[r²SCAN] BaAuSi (P2_13): formation energy = -0.7 eV/atom
[r²SCAN] Ca2Au6In (P-3m1): formation energy = -0.6 eV/atom
[r²SCAN] Y6FeSn2 (P-62m): formation energy = -0.5 eV/atom
[r²SCAN+rVV10] CsTaS3 (P6_3mc): formation energy = -1.4 eV/atom
[r²SCAN+rVV10] Ba3O2Br2 (C2/m): formation energy = -2.7 eV/atom
[r²SCAN] Hf3Ni3PdAs4 (Pm): formation energy = -0.8 eV/atom
[r²SCAN] CsKHgF6 (P3m1): formation energy = -2.0 eV/atom
[r²SCAN] Sr2LaSbO6 (Fm-3m): formation energy = -2.7 eV/atom
[r²SCAN] MgIn3Ga4 (C2/m): formation energy = 0.0 eV/atom
[r²SCAN] NdGdOs2P2O2 (P4mm): formation energy = -2.0 eV/atom
[r²SCAN] Ba2Pt4ZnGa3 (P-4m2): formation energy = -0.8 eV/atom
[r²SCAN] La2TaMoN5 (P2_1): formation energy = -1.3 eV/atom
[r²SCAN] Rh3ZnC (Pm-3m): formation energy = -0.1 eV/atom
[r²SCAN] InIr3Te5 (P2/m): formation energy = -0.4 eV/atom
[r²SCAN] Rh2AuIn2 (P4/mbm): formation energy = -0.3 eV/atom
[r²SCAN+rVV10] Cs3Sc3NpS8 (R-3m): formation energy = -2.0 eV/atom